Calculated properties

| formula | case | method | remark | initial-state Ga 1s binding-energy shift (relative to its element's mean in the defect-free film) [eV] | initial-state Ga 1s binding-energy shift (relative to the same atom without the defect) [eV] |
|---|---|---|---|---|---|
| In-Ga-O in the amorphous phase (In:Ga at. ratio 1:5) | Ga atom (bonded to 3 O and 1 H; to 4 O without the defect; 1.71 Å from the defect) at an O vacancy holding two H (charge +2; as one H on metal and a hydroxyl; the missing O was bonded to 3 Ga; nearest metals Ga at 1.9 Å, Ga at 1.9 Å, Ga at 3.1 Å, Ga at 3.8 Å and Ga at 3.9 Å) | r²SCAN | not checked against measurements; a learned potential made the glass; without the cell's charged background, about 0.2 eV higher per unit of positive charge; with the core hole its sign may differ | 0.96 | 0.57 |
| Ga2O3 with an amorphous structure | Ga atom (with a share of the trapped electrons; neighbours O at 1.82, 1.90 and 2.01 Å; nearest metal Ga at 2.48 Å; 1.53 Å from the defect) at an O vacancy with one H 2.6 Å away (charge -1; as H on metal; the missing O was bonded to 4 Ga; the metals nearest to the vacant site are Ga at 1.5 Å, Ga at 1.8 Å, Ga at 2.3 Å, Ga at 2.3 Å and Ga at 3.3 Å) | r²SCAN | not checked against measurements; a learned potential made the glass; metals trap two of the electrons; without the cell's charged background, about 0.2 eV higher per unit of positive charge; with the core hole its sign may differ | -0.44 | -0.36 |